Calculated properties

Compound, Symmetry, Case, Method, Calculated smallest direct gap [eV]
Ta2CdO6, Imm2, at the lattice parameters of ZnTa2O6, DD-PBE0, 4.787